Computed values

Q: What does MS-PBEl give for YB6 (Pm-3m)?
A: The density of states within about 0.4 eV of the Fermi level is 0.119 states/eV per atom.

Task: estimate the HSE result for orthorhombic Y-Fe-Al compound YFeAl4 (Pmma).
Answer: density of states within about 0.4 eV of the Fermi level 0.330 states/eV per atom

Q: What does GGA-PBEsol give for vanadium substituting for Ta (site 2 of 3) in rhombohedral tantalum niobium carbide (Ta5Nb2C7) (R-3m) (doped with 6.67% vanadium)?
A: The density of states within about 0.4 eV of the Fermi level is 0.344 states/eV per atom.

Q: What does HISS give for Al_Ge in hexagonal cobalt germanide (Co5Ge3) (P63/mcm) (substituted fraction x = 1/12) (remark: doubtful: the run may have ended in a false, metastable or unconverged electronic or spin state)?
A: The density of states within about 0.4 eV of the Fermi level is 0.124 states/eV per atom, the spin polarisation near the Fermi level is 37.94 %, the net spin moment of the cell is 27.06 μB and the largest spin moment on one atom is 1.669 μB.

Task: estimate the r²SCAN result for orthorhombic pentaniobium trisilicide (Fmmm).
Answer: density of states within about 0.4 eV of the Fermi level 0.391 states/eV per atom

Q: What does v2-sregTM give for rhombohedral Cr4SbSe8 (R-3m)?
A: The density of states within about 0.4 eV of the Fermi level is 0.401 states/eV per atom, the spin polarisation near the Fermi level is 78.58 % and the largest spin moment on one atom is 3.132 μB.

Task: estimate the LDA result for Zr6Ti3VAg2 (I4mm).
Answer: density of states within about 0.4 eV of the Fermi level 1.212 states/eV per atom and largest spin moment on one atom 0.000 μB

Q: What does r²SCAN give for Nb6Si5 (C2/c)?
A: The density of states within about 0.4 eV of the Fermi level is 0.497 states/eV per atom.

Task: estimate the rev-vdW-DF2 result for P_Se (site 4 of 4) in 6R-tantalum diselenide (doped with 25% phosphorus).
Answer: density of states within about 0.4 eV of the Fermi level 0.429 states/eV per atom

Task: estimate the r2SCAN+SOC result for a neutral La-on-Cu antisite (9-fold site) in MgLaCu (P-62m) (27-atom cell).
Answer: density of states within about 0.4 eV of the Fermi level 0.801 states/eV per atom

Task: estimate the vdW-DF-cx result for monoclinic CuPdP2O7 (C2) (remark: not the ground state).
Answer: density of states within about 0.4 eV of the Fermi level 0.452 states/eV per atom and largest spin moment on one atom 0.001 μB

Task: estimate the AM05 result for Ni substituting for Zn (next to 4 Ag and 8 Zn) in Ag4Zn5 (I4/mmm) (1 in 15).
Answer: density of states within about 0.4 eV of the Fermi level 0.287 states/eV per atom

Q: What does HSE give for a neutral O interstitial in AuSnSb2 (I-42d) (32-atom cell)?
A: The density of states within about 0.4 eV of the Fermi level is 0.356 states/eV per atom.

Q: What does HSE12 give for Zr_Ta in orthorhombic tantalum iridium silicide (TaIrSi) (Pnma) (substituted fraction x = 1/8)?
A: The density of states within about 0.4 eV of the Fermi level is 0.189 states/eV per atom.

Q: What does GGA-PBEsol give for monoclinic Zr-Mn-In compound ZrMnIn3 (P2/m) (remark: not the ground state)?
A: The density of states within about 0.4 eV of the Fermi level is 0.613 states/eV per atom, the spin polarisation near the Fermi level is -7.97 %, the largest spin moment on one atom is 3.581 μB and the energy of mixing from Mn2In3 and Zr2In3 in the P4/m structure is 12.16 meV/atom.

Task: estimate the mTASK result for Pb substituting for Sr in Sr2CuO3 (Immm) (1 in 10).
Answer: density of states within about 0.4 eV of the Fermi level 0.114 states/eV per atom

Task: estimate the r2SCAN+SOC result for Ru_Ag^0 (next to 8 Ag and 4 Ru) in tetragonal V-Ru-Ag compound VRuAg2 (P4/nmm) (cell size N_atoms = 32).
Answer: density of states within about 0.4 eV of the Fermi level 0.566 states/eV per atom

Q: What does WC give for tetragonal Zr-Rh-Al compound ZrRhAl5 (P4/mmm)?
A: The density of states within about 0.4 eV of the Fermi level is 0.328 states/eV per atom.

Q: What does r²SCAN give for tetragonal manganese iron copper telluride (MnFeCu2Te4) (P-42m) (remark: not the ground state)?
A: The density of states within about 0.4 eV of the Fermi level is 0.480 states/eV per atom, the spin polarisation near the Fermi level is 37.21 % and the largest spin moment on one atom is 3.872 μB.

Task: estimate the LDA result for C_i^0 in tetragonal Sc-Zr-Ga compound Sc2ZrGa9 (P4/mmm) (cell size N_atoms = 48).
Answer: density of states within about 0.4 eV of the Fermi level 0.356 states/eV per atom

Q: What does r²SCAN give for F_O (next to 2 Cu) in orthorhombic barium copper oxide (Ba2CuO3) (Immm) (substituted fraction x = 1/15)?
A: The density of states within about 0.4 eV of the Fermi level is 0.096 states/eV per atom.

Q: What does GGA-PBEsol give for Mn_Fe (site 1 of 3) in tetragonal Fe-Co compound Fe3Co5 (P4mm) (substituted fraction x = 1/12)?
A: The density of states within about 0.4 eV of the Fermi level is 0.969 states/eV per atom, the spin polarisation near the Fermi level is -54.38 %, the net spin moment of the cell is 65.98 μB and the largest spin moment on one atom is 2.895 μB.

Q: What does AM05 give for γ-Ni31Si12?
A: The density of states within about 0.4 eV of the Fermi level is 0.688 states/eV per atom.

Q: What does LDA give for Au_i^0 in tetragonal Y-Au-Ga compound YAu2Ga2 (I4/mmm) (cell size N_atoms = 25)?
A: The density of states within about 0.4 eV of the Fermi level is 0.389 states/eV per atom.